otherwise clean Si(001)-(2×1) surface, band of the Ge-H stretch of GeH bonded to three Si (one mode per cell) at the reacting site before the step Cl* + H* → HCl(g) (at neighbouring atoms of two dimers in one row (Si-Cl and Ge-H)), 2.4 nm² per periodic cell by r²SCAN+rVV10 → mean internuclear distance r of the bonds taking part in the stretch 1.534 Å, Cartesian harmonic force constant k coupling the two atoms along their bond 15.5 eV/Å²
α-cristobalite SiO2(101) with 4.9 single silanols per nm², band of the Si-O stretch of OH bonded to Si (mixed with the motion of the slab's own bonds; the 2nd highest in wavenumber of 3 such; one mode per cell) at the reacting site after the step O-H* + Si(nPr)(OMe)3 → O-Si(nPr)(OMe)2* + MeOH, 1.6 nm² cell by r²SCAN+rVV10 (remark: the product may have lower forms) → mean internuclear distance r of the bonds taking part in the stretch 1.618 Å, Cartesian harmonic force constant k coupling the two atoms along their bond 27.5 eV/Å², band composition (share of the assigned motion) 71 %